1. V4SiC2As [P-6m2]: r2SCAN elastic constant (C11) 315 GPa, elastic constant (C12) 142 GPa, elastic constant (C13) 174 GPa, elastic constant (C33) 327 GPa, elastic constant (C44) 187 GPa
2. ScAg$_{8}$Zn$_{2}$ [C2/m]: r2SCAN elastic constant (C44) 47.4 GPa, elastic constant (C55) 16.4 GPa, elastic constant (C66) 54.4 GPa, elastic constant (C15) -12.5 GPa, elastic constant (C25) 5.4 GPa, elastic constant (C35) 5.8 GPa